{"compound": "Fm-3m Au(111) on P4/nmm LiOH(001)", "method": "r2SCAN+rVV10", "d_min (film–substrate) [Å]": 2.54, "interfacial dipole energy [eV]": 0.963}
{"compound": "I41/amd MoB(001) on F-43m TaRuSb(100)", "method": "r2SCAN+rVV10", "d_min (film–substrate) [Å]": 2.15, "interfacial dipole energy [eV]": 0.589}
{"compound": "film of Nb(110) on AlN(10-10)", "method": "r2SCAN+rVV10", "d_min (film–substrate) [Å]": 2.13, "interfacial dipole energy [eV]": 0.944}
{"compound": "film of Nb3Si(110) on RuP2(010)", "method": "r2SCAN+rVV10", "d_min (film–substrate) [Å]": 2.45, "interfacial dipole energy [eV]": -0.595}
{"compound": "film of CoGa(110) on CaS(100)", "method": "r2SCAN+rVV10", "d_min (film–substrate) [Å]": 2.37, "interfacial dipole energy [eV]": 2.32}
{"compound": "Pm-3m NdCd(100) on P4/nmm SrTiN2(001)", "method": "r2SCAN+rVV10", "d_min (film–substrate) [Å]": 2.45, "interfacial dipole energy [eV]": 1.77}
{"compound": "film of V2C(110) on SnSe(111) (Cmcm)", "method": "r2SCAN+rVV10", "d_min (film–substrate) [Å]": 2.50, "interfacial dipole energy [eV]": -0.406}
{"compound": "film of Al(111) on hexagonal MoS2(0001)", "method": "r2SCAN+rVV10", "d_min (film–substrate) [Å]": 2.80, "interfacial dipole energy [eV]": -0.671}
{"compound": "film of Cu(111) on hexagonal BN(0001), fit 2", "method": "r2SCAN+rVV10", "d_min (film–substrate) [Å]": 3.22, "interfacial dipole energy [eV]": 0.903}
{"compound": "Fm-3m Ac(110) on R-3m B(11-20)", "method": "r2SCAN+rVV10", "d_min (film–substrate) [Å]": 2.61, "interfacial dipole energy [eV]": -0.916}
{"compound": "film of Co2MnSi(111) on hexagonal ZnS(0001)A [4H polytype]", "method": "r2SCAN+rVV10", "d_min (film–substrate) [Å]": 2.28, "interfacial dipole energy [eV]": -0.384}
{"compound": "I4/mcm Hf2Si(001) on Fm-3m NaI(100)", "method": "r2SCAN+rVV10", "d_min (film–substrate) [Å]": 3.11, "interfacial dipole energy [eV]": 2.29}
{"compound": "film of YRh2(100) on MgS(100)", "method": "r2SCAN+rVV10", "d_min (film–substrate) [Å]": 2.41, "interfacial dipole energy [eV]": 1.46}
{"compound": "film of SrMg(110) on SrF2(111), fit 4", "method": "r2SCAN+rVV10", "d_min (film–substrate) [Å]": 2.19, "interfacial dipole energy [eV]": 1.01}
{"compound": "film of Au(111) on Ge2ON2(100)", "method": "r2SCAN+rVV10", "d_min (film–substrate) [Å]": 2.21, "interfacial dipole energy [eV]": -3.25}
{"compound": "Fm-3m RbF(100) on P-43m Cu3TaSe4(100)", "method": "r2SCAN+rVV10", "d_min (film–substrate) [Å]": 1.89}